B2 NiMn in Pm-3m; PBEsol (remark: without LO-TO splitting); highest Γ-point phonon frequency 256 1/cm
TlGa3Al2P6 in P3m1; GFN1-xTB (tight binding) (remark: without LO-TO splitting); highest Γ-point phonon frequency 399 1/cm